Ti4CuBi2 (C2/c) by r²SCAN → density of states within about 0.4 eV of the Fermi energy 1.152 states/eV per atom
Rh5Sn7 (I4mm) by r2SCAN+rVV10 → density of states within about 0.4 eV of the Fermi energy 0.383 states/eV per atom
NiFeAs (P31m, No. 157) by r²SCAN (remark: not the ground state) → density of states within about 0.4 eV of the Fermi energy 0.604 states/eV per atom, spin polarization near E<sub>F</sub> -27.21 %, largest local magnetic moment (spin contribution) 2.880 μ_B
InSc<sub>3</sub>O<sub>2</sub> (Pmmn, No. 59) by BLYP → density of states within about 0.4 eV of the Fermi energy 0.401 states/eV per atom
In<sub>6</sub>P<sub>2</sub>As<sub>3</sub>Sb (P2/m, No. 10), neutral arsenic vacancy (site 1 of 2), 24-atom supercell by WC → density of states within about 0.4 eV of the Fermi energy 0.407 states/eV per atom
Ga<sub>2</sub>RuV<sub>5</sub> (P-4m2, No. 115) by r²SCAN → density of states within about 0.4 eV of the Fermi energy 0.962 states/eV per atom
delafossite CoPdO<sub>2</sub> (R-3m, No. 166) by r²SCAN → density of states within about 0.4 eV of the Fermi energy 0.180 states/eV per atom
Co<sub>2</sub>Fe<sub>4</sub>Mn (Fmm2, No. 42), gallium dopant on a cobalt site (site 2 of 2), doped with 12.5% gallium by GGA-PBEsol → density of states within about 0.4 eV of the Fermi energy 1.099 states/eV per atom, spin polarization near E<sub>F</sub> -3.20 %, net spin magnetisation per cell 50.47 μ_B, largest local magnetic moment (spin contribution) 2.537 μ_B
ordered Ir<sub>3</sub>In<sub>0.5</sub>Al<sub>0.5</sub> (P4/mmm, No. 123), gold dopant on an iridium site (next to 4 In and 8 Ir), 1 out of 24 by r2SCAN-L → density of states within about 0.4 eV of the Fermi energy 0.951 states/eV per atom
Al<sub>6</sub>Ga<sub>2</sub>Ru (P31m, No. 157) by GGA-PBEsol → density of states within about 0.4 eV of the Fermi energy 0.291 states/eV per atom
Pd<sub>2</sub>Si (Fm-3m, No. 225), arsenic dopant on a silicon site, 1 out of 8 by r2SCAN+SOC → density of states within about 0.4 eV of the Fermi energy 0.473 states/eV per atom
CuBa<sub>2</sub>O<sub>3</sub> (Immm, No. 71), nitrogen dopant on an oxygen site (next to 1 Cu), doped with 16.7% nitrogen by GGA-PBEsol → density of states within about 0.4 eV of the Fermi energy 0.288 states/eV per atom
W<sub>2</sub>Ta<sub>2</sub>Se<sub>5</sub>Te<sub>3</sub> (P1, No. 1) by optB88-vdW → density of states within about 0.4 eV of the Fermi energy 0.497 states/eV per atom
CoAg2CuSn4 (P2/m), neutral Co-on-Sn antisite (6-fold site), 32-atom cell by LDA → density of states within about 0.4 eV of the Fermi energy 0.675 states/eV per atom, net spin magnetisation per cell 0.000 μ_B, largest local magnetic moment (spin contribution) 0.000 μ_B
NiSi<sub>2</sub> (I4/mmm, No. 139), gold dopant on a nickel site, 12.5% Au doping, -0.75% biaxial strain in the (001) plane by rev-vdW-DF2 → density of states within about 0.4 eV of the Fermi energy 0.309 states/eV per atom
enargite-type Cu<sub>3</sub>SbS<sub>4</sub>, bismuth dopant on an antimony site, 1 out of 4 by r2SCAN+SOC → density of states within about 0.4 eV of the Fermi energy 0.391 states/eV per atom
ZrSc<sub>5</sub>N<sub>6</sub> (C2/m, No. 12) by HSE03 → density of states within about 0.4 eV of the Fermi energy 0.114 states/eV per atom
Pt<sub>3</sub>RuY<sub>4</sub> (P4/mmm, No. 123), hafnium dopant on an yttrium site (14-fold site), 1 out of 16 by r2SCAN+SOC → density of states within about 0.4 eV of the Fermi energy 0.436 states/eV per atom
Ir<sub>2</sub>HfSc<sub>2</sub> (P-3m1, No. 164), neutral hafnium-on-iridium antisite, 45-atom supercell by GGA-PBEsol → density of states within about 0.4 eV of the Fermi energy 0.662 states/eV per atom
PdAl (P213) by HISS → density of states within about 0.4 eV of the Fermi energy 0.225 states/eV per atom
Cu<sub>2</sub>Pt<sub>9</sub>Co (P4/mmm, No. 123), neutral platinum vacancy (site 4 of 4), 48-atom supercell by GAM → density of states within about 0.4 eV of the Fermi energy 1.079 states/eV per atom, spin polarization near E<sub>F</sub> -25.16 %, net spin magnetisation per cell 13.35 μ_B, largest local magnetic moment (spin contribution) 2.203 μ_B
CrIr2Zn (P4/mmm), neutral H interstitial, 32-atom cell by r²SCAN → density of states within about 0.4 eV of the Fermi energy 0.647 states/eV per atom
TiAl3-type InPd<sub>3</sub> (I4/mmm, No. 139), lutetium dopant on a palladium site (site 1 of 2), doped with 4.17% lutetium by r²SCAN → density of states within about 0.4 eV of the Fermi energy 0.367 states/eV per atom
ZnPd<sub>2</sub>CoSc<sub>4</sub> (R-3m, No. 166) by LDA → density of states within about 0.4 eV of the Fermi energy 0.693 states/eV per atom
Zn<sub>3</sub>Zr (Pm-3m, No. 221), tungsten dopant on a zirconium site, 1 out of 8 by HSEsol → density of states within about 0.4 eV of the Fermi energy 0.465 states/eV per atom
IrFeHf<sub>2</sub> (P4/mmm, No. 123), neutral iron-on-iridium antisite, 32-atom supercell by r²SCAN → density of states within about 0.4 eV of the Fermi energy 0.573 states/eV per atom, spin polarization near E<sub>F</sub> 12.63 %, largest local magnetic moment (spin contribution) 1.610 μ_B
Ti<sub>6</sub>CO<sub>2</sub> (Pnnm, No. 58), neutral interstitial carbon, 36-atom supercell by optB88-vdW (remark: doubtful: a label or description may not fit the structure that was computed) → density of states within about 0.4 eV of the Fermi energy 0.702 states/eV per atom
Mo4N3 (Imm2), O substituting for N (site 2 of 2), 11.1% O by HSE → density of states within about 0.4 eV of the Fermi energy 0.295 states/eV per atom
TiNiCo2Al10 (I4/mmm) by LDA → density of states within about 0.4 eV of the Fermi energy 0.424 states/eV per atom
Al<sub>2</sub>Ti (I4/mmm, No. 139), neutral aluminum vacancy, 27-atom supercell by GGA-PBEsol → density of states within about 0.4 eV of the Fermi energy 0.698 states/eV per atom
BiIn<sub>2</sub>Hg<sub>4</sub>Sr<sub>2</sub>Sb (Cm, No. 8) by r2SCAN+rVV10 → density of states within about 0.4 eV of the Fermi energy 0.265 states/eV per atom
RhIr<sub>2</sub>Nb (P4/mmm, No. 123), tantalum dopant on a niobium site, doped with 25% tantalum by optB88-vdW (remark: doubtful: the k-mesh, or the interpolation on it, may be too coarse) → density of states within about 0.4 eV of the Fermi energy 0.492 states/eV per atom